Simulation summary

Task: estimate the r2SCAN ΔSCF on r2SCAN+rVV10 geometries result for a surface W atom (bonded to 2 O and 10 W, and to N of the adsorbate; 1.0 Å below the adsorbate-free surface's top heavy atom) beside the adsorbed product of the step Hf(NMe2)4 → Hf(NMe2)3* + NMe2* on W(110)-(2×1)-O (θ = 1/2, 3-fold hollow sites) (surface coverage 0.88 nm⁻²) (remark: its lab check passed, but had no case like this; the product may have lower forms).
Answer: core-level W 4f7/2 binding energy (from the Fermi level, calibrated to one measured line) 31.90 eV, core-level W 4f7/2 binding-energy shift (relative to the substrate's own line) 0.51 eV, initial-state part of the W 4f7/2 shift (relative to the substrate's own line) 0.57 eV and final-state (screening) part of the W 4f7/2 shift (relative to the substrate's own line) -0.06 eV